Calculated properties

Q: What does r2SCAN give for BaSrRu₄Ge₂AsP [Amm2]?
A: The mean distance from Ba to its 22 nearest neighbours is 3.637 Å.